Calculations on a C atom (bonded to 3 H and C; one of 4 alike) of intact adsorbed Si(OEt)4 on bare (001) surface of C54-TiSi2 (surface concentration Γ = 0.64 nm⁻²) with r²SCAN ΔSCF on r²SCAN+rVV10 geometries (remark: its lab check passed, but had no case like this; the thin slab distorts; the surface is metastable, as it has a lower form) yield a C 1s binding energy (referenced to the Fermi level, calibrated to one measured line) of 285.21 eV.